Calculated properties

scandium trialuminide (Al3Sc) [Pm-3m, No. 221], isolated 3.06 nm thick (100) slab, 15 atomic layers, both faces Al-terminated by PBEsol on rescaled r2SCAN geometries => density of states at the Fermi level 0.307 states/(eV atom)
amorphous indium gallium zinc oxide with an atomic ratio of In:Ga:Zn = 5:1:3, Zn atom (bonded to 4 O; 3.54 Å from the defect) at an O vacancy (charge +2; the missing O was bonded to 2 In, 1 Ga and 1 Zn; nearest metals In at 2.3 Å, In at 2.3 Å, Zn at 2.5 Å, Ga at 2.9 Å and In at 3.3 Å) by r²SCAN (remark: not checked against measurements; a learned potential made the glass; the structure isn't a minimum in HSE06; includes a lasting rearrangement of the glass; without the cell's charged background, about 0.2 eV higher per unit of positive charge; with the core hole its sign may differ) => initial-state Zn 1s core-level shift (CLS) from the mean Zn binding energy in the defect-free film 0.15 eV, initial-state Zn 1s core-level shift (CLS) from the same atom's binding energy in the pristine structure 0.19 eV
adsorbate-free Si(001)-(2×1), reaction GeH4(g) → GeH3* + H* (dissociative adsorption) at neighbouring atoms of two dimers in one row (bare Ge and bare Ge), 2.36 nm² cell by HSE06-D3(BJ)//r2SCAN+rVV10 (remark: not checked against measurements) => adsorption energy before reaction (negative if bound) -0.49 eV
reaction Mo((CH3)3CN)Cl* → Mo((CH3)3CN)* + Cl* on Mo(110) by harmonic transition-state theory on optB88-vdW//rev-vdW-DF2 (remark: the same calculation in rev-vdW-DF2 missed its lab check on barriers) => log10 k_f(200 °C) in s⁻¹ 8.8, log10 k_f(300 °C) in s⁻¹ 9.4, log10 k_f(400 °C) in s⁻¹ 9.9
silicon carbide (SiC) [P6_3mc, No. 186], (4,1) SF on the (0001) plane, 4H polytype, Zhdanov numbers counted towards the Si face, repeated every 53 Å by r²SCAN (remark: not checked against measurements) => theoretical band gap reduction 0.432 eV, valence band maximum relative to that of the perfect crystal 0.000 eV, conduction-band-edge shift with respect to the defect-free crystal, ΔE_CBM -0.432 eV
monoclinic hafnium oxide [P2_1/c, No. 14], C on the O site next to C on the O site, charge -1, spin 1/2, on the O site with 4 Hf at a mean 2.20 Å and the O site with 3 Hf at a mean 2.08 Å, about C1 symmetry, nucleus: Hf with 5 O at 2.03 to 2.46 Å and 2 C at 2.12 to 2.17 Å, 2.17 Å from the atom with the most spin by r2SCAN on HSE06 geometries (remark: hardly checked against measurements for such a metal; the orbital term is left out, and may be large; the isotropic part lacks core polarization) => Hf-177 isotropic HFCC -16.3 MHz, ¹⁷⁷Hf dipolar HFC A_dip (A∥ = A_iso + 2A_dip) -0.46 MHz
MnP-type nickel monosilicide by r²SCAN (remark: not checked against measurements) => open Fermi surface sheets as a percentage of total Fermi surface area 49 %, fraction of the total Fermi surface area in closed electron pockets 51 %
2H-aluminum nitride, interstitial vanadium diffusion, path: the lowest for long-range travel within one plane, charge +2 by r²SCAN (remark: depends on the cell's size; a rival form or path lies close; the supercell may bias an open shell's anisotropy; not checked against measurements) => lowest principal value of the migration dipole tensor, P_saddle − ⟨P_ground⟩ with the ground state averaged over its orientations (positive when it dilates the lattice) -1.3 eV, second-largest eigenvalue of the migration dipole tensor P_sad − ⟨P_gs⟩, ground state averaged over its orientations, positive sign for dilation 0.7 eV, highest principal value of the activation elastic dipole tensor (saddle point minus orientation-averaged ground state, positive for expansion) 17.9 eV